First-principles data

formula & symmetry & system & theory & result \\
\hline
InGaAl2O6 & R3m & Mg substituting for Ga, 1 in 4 & DFT-HSE06 & calculated largest spacing between adjacent energy levels near the Fermi level 2.503 eV; calculated occupied-unoccupied gap 1.444 eV; M$_{tot}$ per cell 1 μ_B; maximum site-projected spin moment 0.716 μ_B \\
LiSc$_{2}$NbO$_{6}$ & R3, No. 146 & point defect W$_{Nb}$, 1 in 4 & HISS & calculated largest spacing between adjacent energy levels near the Fermi level 3.653 eV; calculated occupied-unoccupied gap 2.434 eV; M$_{tot}$ per cell 1 μ_B \\
LaYO$_{3}$ (lanthanum yttriate) & P-6m2, No. 187 & neutral point defect V$_{Y}$, 45-atom cell & DFT-r2SCAN & calculated largest spacing between adjacent energy levels near the Fermi level 2.702 eV; calculated occupied-unoccupied gap 0.000 eV \\
Hf$_{2}$GeSiO$_{8}$ & Cmmm, No. 65 & neutral point defect O$_{i}$, 24-atom cell & optB86b-vdW & calculated largest spacing between adjacent energy levels near the Fermi level 2.360 eV; calculated occupied-unoccupied gap 2.360 eV \\
UPbO$_{4}$ & Pbcm, No. 57 & point defect Ca$_{Pb}$, 1 in 4 & DFT-PBEsol & calculated largest spacing between adjacent energy levels near the Fermi level 1.579 eV; calculated occupied-unoccupied gap 1.579 eV \\
C$_{3}$N & Cmmm, No. 65 & - & PBE0 & calculated largest spacing between adjacent energy levels near the Fermi level 0.452 eV; calculated occupied-unoccupied gap 0.452 eV \\
KHg2AlS4 & I222 & neutral Hg-on-Al antisite, 32-atom cell & DD-RSH-CAM & calculated largest spacing between adjacent energy levels near the Fermi level 1.845 eV; calculated occupied-unoccupied gap 0.721 eV; M$_{tot}$ per cell 1 μ_B; maximum site-projected spin moment 0.146 μ_B \\
Ag2WSe4 & - & Nb substituting for W in a sheet, 1 in 4 & DFT-HSE06 & calculated largest spacing between adjacent energy levels near the Fermi level 1.438 eV; maximum site-projected spin moment 0.070 μ_B \\